Computed values

Calculations on a S vacancy defect (Vac_S) in β-BaCu4S3 (site 8f at 0 0.35 0.55, in the growth that favours it most) with r²SCAN with HSE06 band edges (remark: further charges may be stable; The perfect crystal gains by a distortion that a defect or a carrier set off in another calculation, so it is probably unstable at 0 K, and these numbers are for the undistorted form) yield a formation energy with Fermi level in mid gap of 1.72 eV. With r²SCAN with HSE06 band edges, we obtain for antisite S on the Ga sublattice (S_Ga) in GaPSeS3 (space group P1) (in the growth that favours it most) a formation energy with Fermi level in mid gap of 1.90 eV. Calculations on a N substitutional on S (N_S) in Mg2Al2S5 (space group P-3m1) (site 2d at 1/3 2/3 0.39, in the growth that favours it most) with r²SCAN+rVV10 with HSE06 band edges (remark: further charges may be stable) yield a formation energy with Fermi level in mid gap of 1.09 eV. With r²SCAN+rVV10 with HSE06 band edges, we obtain for a vanadium substitutional on Mg in Ba2MgBi2 (space group Cmc2_1) (in the growth that favours it most) a formation energy with Fermi level in mid gap of 1.05 eV. With r²SCAN with HSE06 band edges, we obtain for an Al substitutional on Si (Al_Si) in Ag2CdSiS4 (space group Pmn2_1) (in the growth that favours it most) (remark: further charges may be stable) a formation energy with Fermi level in mid gap of 0.12 eV. Calculations on a S self-interstitial (S_i) in NaCuTiS3 (space group Pnma) (in the growth that favours it most) with r²SCAN with HSE06 band edges (remark: further charges may be stable) yield a formation energy with Fermi level in mid gap of 1.44 eV. Calculations on Tb on Ag's site in AgCuZnSnTe4 (space group I-4) (in the growth that favours it most) with r²SCAN+rVV10 with HSE06 band edges (remark: further charges may be stable) yield a formation energy with Fermi level in mid gap of 2.60 eV. With r²SCAN with HSE06 band edges, we obtain for antisite Se on the P sublattice (Se_P) in CuAl3P2Se2 (space group P-4m2) (in the growth that favours it most) a formation energy with Fermi level in mid gap of 0.66 eV.